Computed values

- a-SiO2 surface at a coverage of 4.1 OH/nm², band of the symmetric N-C stretch of CH3 bonded to N (one mode per cell) at the reacting site after the step O-H* + O-Hf(C5H5)(NMe2)2* → (O)2Hf(C5H5)(NMe2)* + HNMe2 (earlier: HfCp(NMe2)3 binds at O-H and loses NMe2 as HNMe2), 1.5 nm² supercell: rev-vdW-DF2 (remark: such values missed their lab check in r2SCAN+rVV10; one small patch, and a learned potential made the glass; the product may have lower forms) harmonic wavenumber 904 cm-1